## AuInCl$_{4}$ (#12)
PBE+D3(BJ) results
enthalpy of formation: -0.8 eV per atom

## GePbC$_{2}$ (#156)
MACE-MPA-0 (machine-learned potential) results
remark: doubtful: it includes the strain energy of another functional's geometry
enthalpy of formation: 1.2 eV per atom

## HfSnO4 (I41/a)
DFT (PBEsol) results
remark: doubtful: it includes the strain energy of another functional's geometry
enthalpy of formation: -2.6 eV per atom

## TiHf2TaO8 (P2)
DFT (PBE) results
remark: doubtful: it includes the strain energy of another functional's geometry
enthalpy of formation: -3.2 eV per atom